Simulation summary

Calculations on the reactant complex of the gas-phase abstraction Rh(EtCp)(CO)2 + Cl → Rh(cyclo[C(CH2CH2)CHCHCHCH])(CO)2 + HCl (multiplicity = 2) with ωB97X-D3(BJ) yield an interatomic distance R(C-H) for the bond cleaved during the reaction of 1.10 Å, a C-H Mayer bond order (bond broken by the reaction) of 0.97, a d(Cl–H) for the bond formed by the reaction of 2.93 Å and a Cl-H Mayer bond order (bond formed by the reaction) of 0.00.
With hybrid DFT (HSE06), we obtain for interstitial F adjacent to a S atom occupying an O lattice site (F_i–S_O) in alpha-quartz silica (space group P3221) (charge 0, spin 1/2, about C1 symmetry, nucleus: O with 2 Si at 1.61 to 1.62 Å, 2.88 Å from the atom with the most spin) a smallest-magnitude principal value of the ¹⁷O hyperfine tensor of -10.4 MHz, a ¹⁷O HFC principal value A_ii (second largest in magnitude) of -10.5 MHz, a ¹⁷O principal hyperfine coupling constant (largest in magnitude) of -21.2 MHz and a core contribution to the ¹⁷O Fermi contact term of 2.50 MHz.